DFT results

one Y atom on free-standing monolayer 1T-SnS2 with one S vacancy in the upper face / r2SCAN+rVV10 (remark: not checked against measurements) / through-sheet diffusion barrier from the deepest site: 2.73 eV
single Co adatom on monolayer WSe2, unreacted with the surface / DFT-PBEsol (remark: the same calculation in r2SCAN+rVV10 missed its lab check) / energy gain on adsorption of an isolated atom, E(slab) + E(free atom) − E(adatom/slab): 2.70 eV
amorphous 1:1:2 indium-gallium-zinc oxide, O atom (bonded to 1 In and 2 Ga at 1.81 to 2.38 Å), defect-free, quenched sample 2 / HSE06 on r2SCAN geometries (remark: such values missed their lab check; a learned potential made the glass) / ¹⁷O QCC (C_Q): 4.75 MHz
single gas-phase pair of neutral Be and Ti atoms, lowest electronic state found, classical scattering by the repulsive part of the potential, by centre-of-mass energy / scalar-relativistic r2SCAN (remark: not checked against measurements) / cross section for momentum transfer at an energy of 100 eV: 1.76 Å² / cross section for momentum transfer at an energy of 300 eV: 0.901 Å² / cross section for momentum transfer at an energy of 1000 eV: 0.359 Å² / cross section for momentum transfer at an energy of 3000 eV: 0.135 Å²
aqueous conversion of [Zn(SO3)(H2O)5] (octahedral, singlet, ligand bound by 1 O) to [Zn(SO3)(H2O)3] (square pyramidal, singlet, ligand bound by 2 O), balanced by liquid water; ligand, in any protonation state: sulfite / LC-ωPBE-D3(BJ)/SMD//B3LYP-D4 with no outer waters (remark: not checked against measurements) / ΔG° at 25 °C: -1.0 kJ mol⁻¹
bare monoclinic ZrO2(-111), reacted hexafluorobutadiene (split into C4F4 (on O and Zr) and 2 × F (on Zr)), coverage 0.75 per nm² / r2SCAN on r2SCAN+rVV10 geometries (remark: other products may be lower) / change in vacuum level on adsorption (after minus before): 0.53 eV
gaseous Ga(C5Me5)Me⁻, singlet, rearranged, anion of: methyl(pentamethylcyclopentadienyl)gallium / ωB97X-D3(BJ) / stockholder (Hirshfeld) charge on Ga: 0.06 e
carborundum (SiC) (P6_3mc), lattice Si atom given an initial recoil energy, 4H polytype, on one of the polytype's inequivalent sites, bonded to 4 C, 192-atom cell at 0 K, kicked along [1 -0.01 -0.99 -0.23], 4° from pointing at a bonded neighbour, on a line that passes 0.1 Å from the C atom 1.9 Å ahead / r2SCAN molecular dynamics / peak displacement of the struck atom (11.9 eV recoil): 0.79 Å / peak displacement of the struck atom (14.3 eV recoil): 0.86 Å / peak displacement of the struck atom (17.2 eV recoil): 0.94 Å / peak displacement of the struck atom (18.8 eV recoil): 0.99 Å / peak displacement of the struck atom (20.6 eV recoil): 1.04 Å
clean W(110), ZrCl4 adsorbed, 1.13 nm² cell / optB88-vdW//r2SCAN+rVV10 (remark: not checked against measurements; the adsorbed molecule has a nearly broken bond) / energy change on adsorption of the intact molecule (negative if bound): -2.90 eV
CpH adsorbed on Ru/Si-terminated CsCl-type RuSi(110) / optB88-vdW//rev-vdW-DF2 (remark: the same calculation in rev-vdW-DF2 missed its lab check) / binding energy to the surface (negative if bound): -1.28 eV / E_f (vs. CH4(g), H2(g)): 4.70 eV
amorphous InGaZnO4 (cooled at 270 K/ps), O atom (bonded to 1 In and 2 Ga; 2.96 Å from the defect) at an O vacancy holding one H (charge +1; as H on metal; the missing O was bonded to 2 In, 1 Ga and 1 Zn; nearest metals Ga at 1.8 Å, Zn at 2.2 Å, In at 2.6 Å, In at 2.8 Å and Ga at 3.3 Å) / LAK on r2SCAN geometries (remark: such values missed their lab check; a learned potential made the glass) / ¹⁷O QCC (C_Q): 5.29 MHz
γ-indium(II) selenide, As(Se) defect, on the 3a site with 3 In neighbours at a mean 2.65 Å, in the growth that favours it most, with chemical potentials relative to the elements of -0.14 eV for As and -0.73 eV for Se / r2SCAN+rVV10 with HSE06 band edges (remark: not checked against measurements) / defect formation energy ΔHD,q (q = 0, EF = EV): 1.35 eV / defect formation energy ΔHD,q (q = -1, EF = EV): 1.40 eV / defect formation energy E^f for a mid-gap Fermi level: 0.82 eV
Sc-substituted wurtzite GaN (16.7% cation-site substitution), (0001) film at 0% biaxial strain, one quasi-random Ga40Sc8N48 cell, single domain / DFT-r2SCAN (remark: not checked against measurements) / elastic stiffness constant C11: 316 GPa / elastic stiffness constant C12: 136 GPa / elastic stiffness constant C13: 112 GPa / elastic stiffness constant C33: 309 GPa / elastic stiffness constant C44: 85 GPa
P-4m2 phase of Si3Ge with tin substituted for 2.08% of its silicon atoms (7.5×10²⁰ dopants per cm³), ordered alloy, periodic array of neutral dopants, site beside 2 Si and 2 Ge, at the undoped r2SCAN lattice, site symmetry mm2, no spin-orbit coupling / DFT-r2SCAN (remark: not checked against measurements; another form is close in energy, and other methods may prefer it) / VBM shift upon doping, with host-core alignment: 0.027 eV / Bloch spectral weight of the VB edge: 98 % / Sn character at the top of the valence band: 3.3 % / conduction-band shift ΔEc relative to the undoped crystal, aligned at the host cores: 0.003 eV / band-unfolding weight of the CBM state: 98 % / Sn contribution to the conduction band minimum: 1.7 %
SiF2 on the 0.25 ML hcp-O (2×2) precovered Ru(0001) surface, coverage 0.99 per nm², intact / r2SCAN+rVV10 (remark: not checked against measurements; a bond of the surface opens) / ΔE_ads (negative means binding): -3.30 eV
zircon-type hafnium(IV) silicate, V(Hf) defect, charge -2, atom: Hf with 7 O at 1.96 to 2.22 Å, 3.6 Å from the defect / r2SCAN ΔSCF (remark: such values missed their lab check, which had only other elements; the frozen core may make Hf's shifts 10 to 20% too large) / Hf 4f core-level binding energy shift from the defect-free crystal: -0.73 eV / initial-state contribution to the Hf 4f core-level shift relative to the perfect crystal: -0.79 eV / core-hole screening component of the hafnium 4f XPS chemical shift vs. the defect-free crystal: 0.06 eV
V_O defect in the interface region of Si2N2O on Si(001), 0.1 Å into the Si from interface 2, at a site bonded to 2 Si / TASK (remark: one site in one model; shallow levels aren't counted) / charge state stable for all Fermi levels in the Si band gap: 0.00 e
pentamolybdenum trisilicide (Mo5Si3) (I4/mcm), V(Mo) defect / DFT-r2SCAN (remark: not checked against measurements; a lower path may exist) / activation volume of migration in the basal plane: 10.2 Å^3 / Vineyard attempt frequency in the basal plane: 10 THz / absolute value of the imaginary vibrational frequency at the transition state for diffusion within the basal plane: 1.8 THz
bcc Mo(110) / Al3-terminated C15 Al2Ca(111) junction, listed from the bottom up, matched at 12:3 surface cells, strained by up to 2.6%, close-packed rows parallel / DFT-r2SCAN (remark: this method missed its lab check; an idealized interface) / adhesion work of Al2Ca atop Mo: 3.71 J/m2
otherwise H-passivated Si(001)-2×1 surface with non-rebonded SB steps, reaction PH3(g) → PH2* + H* (dissociative adsorption) at two neighbouring atoms of a step's edge (bare Si and bare Si), 4.73 nm² cell / HSE06-D3(BJ)//r2SCAN+rVV10 (remark: r2SCAN+rVV10 missed its lab check on barriers; a spin crossing wasn't calculated) / barrier height referenced to the adsorbed state: 0.12 eV / relative energy of the transition state (zero = separated reactants): -1.02 eV / Ea,rev: 1.56 eV
gaseous As(CF3)3, name: tris(trifluoromethyl)arsine / PBE0-D3(BJ)//ωB97X-D3(BJ) / vertical ionization potential: 11.15 eV / adiabatic ionisation potential (AIP): 10.24 eV
amorphous SiO2 with 4.1 OH/nm², band of the twist of CH2 bonded to C and N (mixed with the rock of CH3 bonded to C; 3 modes per cell) at the reacting site before the step O-H* + O-Hf(NEtMe)3* → (O)2Hf(NEtMe)2* + HNEtMe (earlier: Hf(NEtMe)4 binds at O-H and loses NEtMe as HNEtMe), 1.5 nm² cell / rev-vdW-DF2 (remark: such values missed their lab check in r2SCAN+rVV10; one small patch, and a learned potential made the glass) / harmonic band position averaged over modes with intensities as weights: 1274 1/cm
aluminum- and niobium-codoped HfO2, space group Pbcn (No. 60), cation-site fractions 3.12% Al and 3.12% Nb, stress-free, one quasi-random Hf30AlNbO64 cell / HSE06 on r2SCAN+rVV10 geometries (remark: not checked against measurements) / relative energy with respect to the ferroelectric Pca2_1 phase: -23.8 meV per formula unit
Ti(N(CH3)2)Cl2 adsorbed on Si-terminated C54-TiSi2(111) precovered with 17.6 Si per nm², 1.36 nm² cell / rev-vdW-DF2 (remark: the surface itself rearranges; the layer rearranges into a lower form than its reference; the layer has a lower arrangement that the search missed; the search may have missed a lower arrangement of the layer) / q_ads (Bader): -0.26 e / work function shift upon adsorption: 0.01 eV / maximum harmonic vibrational wavenumber of the adsorbate: 3051 1/cm
single Ru interstitial in a-C:H with 36% H content, charge 0, mean over cells' lowest sites / DD-PBE0 on r2SCAN geometries (remark: not checked against measurements; the glass is a bond-switching model; the glass settled further in some cells) / insertion energy relative to an isolated Ru atom: -2.84 eV
the gas-phase silylation Ta(CH3)3Cl2 + Si2H6 → Ta(SiH3)(CH3)3Cl + SiH3Cl / PW6B95-D3(BJ)//ωB97X-D3(BJ) (remark: not checked against measurements) / ΔH_rxn at 298 K: 91.0 kJ mol⁻¹
amorphous In-Ga-Zn oxide (In:Ga:Zn = 3:1:2), O atom (bonded to 1 In, 1 Ga and 1 Zn; 2.60 Å from the defect) at interstitial H (charge -1; as H on metal; nearest metals Zn at 1.6 Å, Zn at 1.7 Å, Ga at 3.1 Å, In at 3.3 Å and In at 3.3 Å) / HSE06 on r2SCAN geometries (remark: such values missed their lab check; a learned potential made the glass; usually not the lowest form at this charge) / ¹⁷O QCC (C_Q): 4.81 MHz
the reaction Ta((CH3)3CN)(N(CH3)2)(NH2)* + H* → Ta((CH3)3CN)(NH2)* + HN(CH3)2* on N-terminated ε-TaN(10-11) / r2SCAN+rVV10//rev-vdW-DF2 (remark: the same calculation in rev-vdW-DF2 missed its lab check; the saddle is only one stage's, and another may be higher; a much lower path may exist; DFT didn't follow the whole path) / activation energy relative to the separately adsorbed reactants: 2.13 eV
gas-phase reaction RuO4 + SiH3OH → RuO3(OSiH3)(OH), second reactant: a molecular model of a lone silanol, in its smallest model; surface modeled: silica / transition-state theory with Eckart tunneling on r2SCAN-D4//ωB97X-D3(BJ) (remark: not checked against measurements) / log10 rate constant (cm3 molecule-1 s-1, 100 °C, high-P limit): -27.4 / log10 rate constant (cm3 molecule-1 s-1, 200 °C, high-P limit): -24.6 / log10 rate constant (cm3 molecule-1 s-1, 300 °C, high-P limit): -22.7 / log10 rate constant (cm3 molecule-1 s-1, 400 °C, high-P limit): -21.4
hydroxylated monoclinic HfO2(-111) surface (2.3 terminal OH/nm², 2.3 bridging OH/nm²), surface Hf atom (bonded to 6 O, and to O of the adsorbate; 1.9 Å below the adsorbate-free surface's top heavy atom; one of 2 alike) beside intact adsorbed CoCp(CO)2, coverage 0.76 per nm² / r2SCAN ΔSCF on r2SCAN+rVV10 geometries (remark: its lab check passed, but had no case like this; a bond of the surface opens; less sure for a transition metal in a compound) / initial-state contribution to the Hf 4f7/2 core-level shift relative to the substrate peak: 0.13 eV
amorphous 1:1:4 indium-gallium-zinc oxide, In atom (bonded to 5 O; 2.64 Å from the defect) at interstitial H (charge -1; as a hydroxyl; nearest metals Ga at 2.5 Å, Zn at 2.6 Å, Zn at 2.6 Å, In at 2.6 Å and Zn at 2.7 Å) / DFT-r2SCAN (remark: such values missed their lab check, which had only other elements; a learned potential made the glass; it may ionize in a larger cell; metals trap two of the electrons, and in HSE06 such forms are almost never as stable as charge +1) / ¹¹⁵In quadrupolar coupling constant C_Q: 172 MHz / EFG tensor asymmetry: 0.78
bare β-Si3N4 (0001) surface, C atom (bonded to 3 H and N; one of 2 alike) of intact adsorbed HNMe2, coverage 0.67 per nm² / r2SCAN+rVV10 (remark: the surface is metastable, as it has a lower form) / bonded C–H distance: 1.09 Å / bonded C–N distance: 1.49 Å / z coordinate relative to the highest non-hydrogen atom of the slab without adsorbate: 2.3 Å